Formula, System, Theory, Remark, Energy of the transition state relative to the neutral passivated site alone and NH3 in the gas [eV]
"threefold-coordinated Ge atom with one dangling bond and three O neighbours, near the interface between GeO2 and Ge(001)", "3.7 Å into the amorphous GeO2 from interface 2, total charge 0, reaction: Ge-H + NH3 → Ge-NH2 + H2", r2SCAN+rVV10, "one path at one site in one model; the bonds that change differ from those named; more than one step, with one saddle converged; not checked against measurements", 1.07